{"formula": "o-HfO2", "sg": "Pca2_1, no. 29", "case": "F–F complex (F_O–F_O), charge +1, spin 1/2, on the O site with 3 Hf at a mean 2.10 Å and the O site with 3 Hf at a mean 2.10 Å, about C1 symmetry, nucleus: Hf with 7 O at 2.07 to 2.25 Å, 3.18 Å from the atom with the most spin", "xc": "PBEsol on HSE06 geometries", "remark": "hardly checked against measurements for such a metal; this charge is never the stable one; the electron may be partly the host's own; the orbital term is left out, and may be large; the isotropic part lacks core polarization", "isotropic ¹⁷⁷Hf hyperfine coupling a [MHz]": -1.65, "axial ¹⁷⁷Hf hyperfine coupling b (A∥ = a + 2b) [MHz]": 8.03}